{"compound": "BaIrP2Rh", "space_group": "I-4m2, No. 119", "system": "(100) facet, 7.8 Å film", "method": "HISS", "DOS within ~0.2 eV of EF [states/eV per atom]": 0.234}
{"compound": "CuNiRhTa", "space_group": "I-4m2, No. 119", "system": "(100) facet, 7.6 Å film", "method": "rMS-RPBEl", "DOS within ~0.2 eV of EF [states/eV per atom]": 0.849}